Calculated properties

* amorphous-phase InGaZnO4, Ga atom (bonded to 4 O; 3.94 Å from the defect) at interstitial H (charge -1; as H on metal; nearest metals Ga at 1.8 Å, In at 2.0 Å, Ga at 2.9 Å, In at 2.9 Å and In at 3.0 Å): r²SCAN (remark: not checked against measurements; a learned potential made the glass; usually not the lowest form at this charge; without the cell's charged background, about 0.2 eV higher per unit of positive charge; with the core hole its sign may differ) Ga 1s binding energy shift in the initial-state approximation, relative to the Ga mean in the pristine film 0.04 eV, initial-state gallium 1s core-electron binding energy minus that of the same atom without the defect -0.20 eV